Computed values

Task: estimate the r2SCAN+rVV10 result for a freestanding (0001)-oriented film of wurtzite ZnO (P63mc, 6 cation layers thick) (2×2 cell, adsorbates: OH⁻ (positive face) and H⁺ (negative face), coverage 1 per 36 Å² on each face) (remark: not checked against measurements).
Answer: average M–O_3c bond length on the negative polar face 1.88 Å, mean atoms-in-molecules (AIM) charge per O atom bonded to 3 cations at the negative (P−) polar face -1.23 e, ⟨d(M–OH)⟩ for μ_3-OH on the P− face 2.04 Å and mean atoms-in-molecules (AIM) charge of OH shared by 3 cations on the negatively poled face -0.63 e